Calculated properties

According to r²SCAN on HSE06 geometries, a Mn_Hf center in ordered Hf0.5Zr0.5O2 (No. 7) (polar orthorhombic phase, Hf and Zr in alternate (001) planes, charge +1, spin 2, about C1 symmetry, nucleus: Mn with 6 O at 1.87 to 1.99 Å, part of the defect and with the most spin) (remark: transition-metal guests' couplings missed their lab check; a state with opposed spins is lower; the ground state is unsure; the orbital term is left out, and may be large) has a ⁵⁵Mn isotropic hyperfine coupling constant of -87.3 MHz and a dipolar part T of the ⁵⁵Mn hyperfine interaction (A∥ = a_iso + 2T) of -5.20 MHz.